DFT results

With r2SCAN+rVV10, we obtain for MoInAuS₄ (space group P-4m2, tetragonal) an E_form of -0.55 eV per atom.
Calculations on CsRb5Te3 (space group Pnma) with PBEsol yield an E_form of -0.96 eV per atom.
With r²SCAN, we obtain for Ta3B (space group Pmmn) an E_form of -0.44 eV per atom.
With r²SCAN, we obtain for ZrSc₂O₅ (space group P-1, triclinic) an E_form of -3.75 eV per atom.
Calculations on Al₄PtGe₅ (space group C2/m, monoclinic) with r²SCAN yield an E_form of -0.30 eV per atom.
With r2SCAN+rVV10, we obtain for Fe₃Sb₂ (space group C2/m, monoclinic) an E_form of 0.06 eV per atom.
With r2SCAN+rVV10, we obtain for PtZrIrS5 (space group C2/m) an E_form of -0.92 eV per atom.
Calculations on Al2HfS5 (space group R3m) with r2SCAN+rVV10 yield an E_form of -1.44 eV per atom.